Computed values

Formula; Space group; Functional; Intraband plasma frequency [eV]
MgTe3; No. 229; r2SCAN+rVV10, from the optical spectrum; 8.13